| Crystal | System | Theory | Remark | Result |
|---|---|---|---|---|
| hydroxylated (-111)-oriented monoclinic HfO2 surface with 2.3 × 10¹⁴ terminal and 2.3 × 10¹⁴ bridging OH per cm² | band of the O-H stretch of hydrogen-bonded OH bonded to two Hf (2 modes per cell) at the reacting site before the step O-H* + SiCl4 → O-SiCl3* + HCl, cell covering 1.3 square nanometres | DFT (PBEsol) | such values missed their lab check in r2SCAN+rVV10 | harmonic band position averaged over modes with intensities as weights 2684 cm^-1 |
| thermal ALD of W on W(110) using WCl5 and CH3OH | doses: 10 Pa for 2 s then 100 Pa for 10 s, with 5 s purges | a mean-field microkinetic model on r2SCAN+rVV10//rev-vdW-DF2 (worse than guessing on published processes) | this model missed its lab check; saturation is unsure, as dense layers rebuild the surface; no growth of W, with solid WCl3 favoured; that may be false, as this functional puts deposition too far uphill | net GPC (W, 200 °C) 0.00 atoms/nm² |